Calculated properties

Mo$_{2}$Tc$_{3}$Cu$_{3}$Zn$_{4}$ in P4/mmm | a learned potential, harmonic, on a structure that the potential relaxed and DFT didn't | frequency of the softest zone-centre optic mode with a machine-learning interatomic potential (negative when imaginary) 56 1/cm | ML-potential frequency of the top Gamma-point phonon excluding the LO shift 258 1/cm | phonon ω$_{min}$ over cell-doubling q (ML potential, < 0 if imaginary) -22 1/cm | wavenumber of the largest imaginary mode from a machine-learned force field (written as negative, 0 if absent) -22 1/cm | upper limit of the phonon spectrum predicted by an ML potential 288 1/cm
AgSCN in P6$_{3}$mc | DFT-r2SCAN | calculated density 3.03 g/cm3 | formation energy with respect to competing phases 294 meV per atom | crystal binding energy relative to isolated atoms 4.32 eV atom⁻¹; vs measured: AgSCN (C2/c): density = 3.746 g/cm³
BaCuP in P6$_{3}$/mmc | DFT-r2SCAN | net spin moment 0.0 μ_B/atom
TlBa$_{2}$TaO$_{6}$ in Fm$\bar{3}$m | a calculation of effective masses (r²SCAN on HSE06's structure, without spin-orbit coupling) | minimum eigenvalue of the hole effective-mass tensor 0.75 mₑ | m$_{h}$* along the heaviest direction 0.75 mₑ | energy separation between the highest and second-highest valence bands at the VBM k-point 0.00 eV | minimum energy separation to the next conduction band for states near the CBM 1.71 eV | smallest separation ΔE$_{min}$ to the next band for near-edge hole states 0.00 eV